Computed values

compound; symmetry; functional; shear modulus [GPa]; Young's modulus [GPa]
Cs2MgP2S6; P21/c; r2SCAN+rVV10; 10; 26
monoclinic Mg4HfO6; C2; DFT-r2SCAN; 100; 243